Simulation summary

| compound | symmetry | system | theory | remark | result |
|---|---|---|---|---|---|
| monoclinic Mo3NbS7Se | #6 | Cr dopant on a Mo site (Cr_Mo) (next to 6 S), site fraction 1/6 | vdW-DF-cx | - | electronic DOS in a window of about ±0.4 eV centered on the Fermi energy 0.315 states/eV per atom; degree of spin polarisation around EF -10.06 %; M_tot per cell 0.540 μ_B; max. atomic spin moment ms 0.582 μ_B |
| Ru2Co2NiAl5 | Amm2 | - | HSE12s | - | electronic DOS in a window of about ±0.2 eV centered on the Fermi energy 0.258 states/eV per atom; degree of spin polarisation around EF 0.51 %; max. atomic spin moment ms 1.720 μ_B |
| trigonal GeMn2Rh3 | #164 | - | MACE-MPA-0 (machine-learned potential) | without LO-TO splitting | highest optical phonon frequency at Γ 241 cm^-1 |
| tetragonal AuIn8Y2 | #123 | neutral Y self-interstitial (Y_i), 33-atom simulation cell | r²SCAN+D3(BJ)-ATM | - | electronic DOS in a window of about ±0.4 eV centered on the Fermi energy 0.392 states/eV per atom |
| rhombohedral LaMgPd4Sc2 | #166 | (11-20) slab, d_slab = 9.1 Å | PBEsol | - | E_vac − EF 3.61 eV |
| monoclinic BeCu2S4Sn | #5 | - | SCAN0 | - | calculated VBM–CBM gap 2.62 eV |
| tetragonal NiTiZr2 | #99 | (110) slab, d_slab = 4.4 Å | r²SCAN | - | E_vac − EF 3.86 eV |
| monoclinic Co6NbPt3Ti2 | #6 | Ni dopant on a Pt site (Ni_Pt) (next to 8 Co, 2 Nb and 2 Ti), site fraction 1/6 | PBEsol | doubtful: the cells may be in different spin or electronic states, so their differences needn't come from the stated change | ΔE_sub 0.77 eV |
| trigonal S7TaTeW3 | #156 | neutral S self-interstitial (S_i), supercell size: 36 atoms, reference: pure elements | BEEF-vdW | doubtful: it includes the strain energy of another functional's geometry | formation energy E_f 0.46 eV |
| tetragonal GeS2 | #122 | Fe dopant on a Ge site (Fe_Ge), site fraction 1/16 | r²SCAN | - | M_tot per cell 4 μ_B; max. atomic spin moment ms 3.141 μ_B |
| orthorhombic Al3MnV12 | #47 | neutral vacant Al site (Va_Al) (site 1 of 2), supercell size: 32 atoms, reference: pure elements | PBEsol | - | formation energy E_f 3.84 eV |
| AgSn5 | Cmmm | - | PBEsol | doubtful: it relaxed to a cell whose proportions differ from the given one's by over 8% | formation energy from the elements 0.03 eV atom⁻¹ |